Calculated properties

r2SCAN predicts that rhodium in Fm-3m (compressed along the [111] axis, cell otherwise free to relax) (remark: run without spin, though a magnetic state lies lower at the highest stress) has a Rh–Rh distance for the most elongated neighbor pair under 0% compressive strain of 2.687 Å, a Rh–Rh distance for the most elongated neighbor pair under 0.8% compressive strain of 2.692 Å, a Rh–Rh distance for the most elongated neighbor pair under 2% compressive strain of 2.700 Å, a Rh–Rh distance for the most elongated neighbor pair under 4% compressive strain of 2.714 Å, a Rh–Rh distance for the most elongated neighbor pair under 6% compressive strain of 2.731 Å and a Rh–Rh distance for the most elongated neighbor pair under 8% compressive strain of 2.751 Å.

CCSD(T)//ωB97X-D3(BJ) predicts that dissociative ionization of gaseous Lu(OH) to Lu + OH⁺ + 2 e⁻ by electron impact (remark: not checked against measurements; an atom's spin-orbit lowering may be too small) has a thermochemical threshold at 0 K of 18.98 eV.

LDA gives zinc-doped TiO2 anatase (1 Zn in place of titanium and 1 vacant oxygen site in 8 formula units) (stress-free Cm phase, most stable arrangement tested, ideal anatase frame with a ≤ b) (remark: the same calculation in PBEsol on the r2SCAN+rVV10 structure missed its lab check) a high-frequency dielectric constant along a of 6.23, an electronic dielectric constant ε∞ along b of 5.42 and an optical dielectric constant along the c axis of 5.70.

rev-vdW-DF2 predicts that the reaction Ta(N(CH3)2)3N* → Ta(N(CH3)2)3* + N* on N-terminated ε-TaN(10-11) (remark: this method missed its lab check; a lower path, on which other bonds change too, may exist) has a barrier height from the adsorbed reactant to the transition state of 2.09 eV.

PBEsol predicts that tantalum replacing copper in copper dialuminide in I4/mcm (remark: not checked against measurements) has an E_f − E_f,min for Ta sites, Cu-rich limit bounded by zero native defect formation energy of 1.94 eV, an E_f − E_f,min for Ta sites, Al-rich limit bounded by zero native defect formation energy of 0.61 eV and an E_f − E_f,min for Ta sites at mid-range chemical potentials of 1.28 eV.

r²SCAN (VASP) predicts that Na interstitial at the (111) intrinsic stacking fault in silicon carbide in F-43m (defect charge of +1) has a Bader charge on Na at the most stable fault site of 0.7 e, a minimum Na–C separation for the most stable site within the fault of 2.089 Å, a Bader charge on Na in the bulk-like region far from the fault of 0.7 e and a smallest sodium–carbon separation well away from the fault of 1.988 Å.

r²SCAN+rVV10 gives the reaction Mo(NtBu)2(NMe2)* + H2 → MoH(NtBu)2* + HNMe2 on amorphous Si3N4 with 4.3 NH2 and 4.3 NH per nm², carrying the product of N-H* + Mo(NtBu)2(NMe2)2 → N-Mo(NtBu)2(NMe2)* + HNMe2 (supercell area of 2.33 nm²) (remark: not checked against measurements; its edge-sharing tetrahedra may be unusually reactive; one patch of a glass that a learned potential made; the reference surface relaxed to a lower form; the slab has a lower form) a ΔE‡ relative to the separated reactants of 1.24 eV, a reaction energy from the separated reactants to the adsorbed products of 0.14 eV, an overall reaction energy, separated reactants to separated products of 0.75 eV and a byproduct desorption energy, E_des of 0.61 eV.

rev-vdW-DF2 predicts that the elementary step SiHF2* → SiHF* + F* over the silicon-terminated (021) facet of C49-phase TiSi2 (axis convention a < c < b) (remark: this method missed its lab check) has a barrier height from the adsorbed reactant to the transition state of 0.74 eV.

B2GP-PLYP-D3(BJ)//ωB97X-D3(BJ) gives dissociative electron capture by MoCl5(SH) in the gas phase giving MoCl5 + SH⁻ (remark: not checked against measurements) a thermochemical threshold at 0 K of -1.02 eV.

HSE06 gives Al on Si's site next to Ga on Si's site in diamond cubic Si in Fd-3m (in its lowest form at each charge) a minimum principal component of the elastic dipole tensor, charge state -1, Fermi level at the valence band maximum (positive for expansion) of 0.8 eV, an intermediate principal value of the elastic dipole tensor (positive = expansive) for charge state -1, Fermi level at the VBM of 8.0 eV and a highest principal component of the elastic dipole tensor, P_max (charge state -1, Fermi level at the valence band maximum, positive for expansion of the host) of 8.0 eV.

LAK + Boltzmann transport with a constant mean free path gives alpha-PdBi2 in C2/m (r2SCAN structure, axes b < c < a) (remark: the same calculation in r2SCAN missed its lab check) an apparent carrier density 1/(e·abs(⟨RH⟩)) at 295 K of 2.97 ×10²² cm⁻³ and a Hall-effect mobility at 295 K per nm of carrier mean free path of 1.20 cm2/V·s.

HSE06 on r²SCAN geometries predicts that the non-dissociated screw dislocation in aluminum antimonide in F-43m (Burgers vector 1/2⟨110⟩, line along ⟨110⟩, core structure: shuffle set, in the middle of a six-membered ring, dipole array with cores 21 Å apart) (remark: the same calculation in r2SCAN missed its lab check; the lowest core is split in two, so its energy depends on the cell) has a relative core energy ΔE_core (vs the r2SCAN ground-state core) of 0.071 eV/Å.